Simulation summary

K3Mn2CrO6 (C2/m) / r²SCAN+U+rVV10 / volumetric mass density: 4.22 g/cm³ / E_hull (compound itself excluded from the hull): 31 meV/atom